Calculated properties

* Co<sub>2</sub>NiSi<sub>6</sub> (P-3m1, no. 164), point defect Zn<sub>Si</sub> (next to 4 Co), substituted fraction x = 1/24: DFT (PBE) DOS near E<sub>F</sub> (about ±0.4 eV) 0.293 states/eV per atom
* Pb<sub>3</sub>Se<sub>2</sub>Te (0 0 1) (Immm, no. 71), film 6.6 angstroms in thickness: DFT (r2SCAN) E<sub>surf</sub> 0.61 J m-2
* LiC (1 0 0) (Immm, no. 71), film 7.3 angstroms in thickness: optB88-vdW VBM depth below vacuum 6.07 eV
* Ge<sub>3</sub>Si (1 0 0) (C2/m, no. 12), H-terminated 13.0 Å slab: HSE06@PBE theoretical lowest direct band-gap energy E<sub>dir</sub> 1.364 eV
* SnPt<sub>2</sub>S<sub>2</sub>Se<sub>4</sub> (C2, no. 5), free-standing 2D crystal, 2L: r2SCAN+D3(BJ) EA 4.54 eV
* Nb<sub>6</sub>AsP<sub>5</sub> (0 1 0) (Imm2, no. 44), film 15.1 angstroms in thickness: PET-OMAD-S (machine-learned potential) E<sub>surf</sub> 2.91 J m-2
* SnCSi<sub>10</sub> (Pm, no. 6): hybrid DFT (HSE06) (remark: doubtful: the step to a band edge, which was taken from another method's bands, may not hold here) theoretical bandgap 0.00 eV
* NbMoN<sub>2</sub> (P-6m2, no. 187): PET-OMat-S (machine-learned potential) lowest Γ-point phonon frequency excluding acoustic modes (imaginary reported as negative) 184.2 cm-1